DFT results

formula  space group  case  functional  result  measured
BiSbSeTe₂  R3m, #160  -  PET-OMat-S+D3(BJ) (machine-learned potential)  elastic constant C44 31.34 GPa; Poisson's ratio (Hill average) 0.284  -
MoPt2-type WPt₂  -  -  r²SCAN  lattice constant a 2.771 Å; lattice constant b 3.957 Å; lattice constant c 8.298 Å  -
TiVO₄(010) surface  Pc, #7  thickness t = 13.7 Å  PBE  density of states within about 0.2 eV of the Fermi level 0.291 states/eV per atom; spin polarisation near the Fermi level 99.76 %; largest spin moment on one atom 1.282 μB  -
BaCu(10-10) surface  P6₃/mmc, #194  thickness t = 11.7 Å  PET-MAD-S 1.6 (machine-learned potential)  surface energy 0.66 J/m²  -
magnesium ditantalate(001) surface  P4₂/mnm, #136  thickness t = 18.4 Å  PBE0@PBE  ionization energy 9.13 eV  -
Pb3SO6  P21/m  -  HSE06@PBE  calculated band gap 3.79 eV  -
MgZnO2  R-3m  P substituting for O (next to 3 Mg and 3 Zn), 1 in 16  HSE06  calculated widest gap near the Fermi level 1.238 eV; calculated gap between filled and empty levels 0.000 eV; largest spin moment on one atom 0.281 μB  Mg0.5Zn0.5O (alloy): band gap 4.5 eV (film)
GeBiInTe4  -  sheet, under +1% of biaxial strain in its plane  PBE0  calculated widest gap near the Fermi level 1.467 eV; calculated gap between filled and empty levels 1.467 eV  -
Ag2Cr3Se4S2Te  P3  -  WC  density of states within about 0.4 eV of the Fermi level 0.460 states/eV per atom; spin polarisation near the Fermi level 69.14 %; largest spin moment on one atom 0.684 μB  -
SrCa₂F₆  Immm, #71  -  PBE  formation energy -3.92 eV per atom  -
W₃Ni(111) surface  Pm-3m, #221  thickness t = 4.5 Å  EAM (force field)  surface energy 2.05 J/m²  -
cristobalite-type boron arsenate  I-4, #82  neutral As vacancy defect (Vac_As), 30-site supercell, all Δμ = 0 relative to the elemental phases  PBEsol  formation energy 8.57 eV  -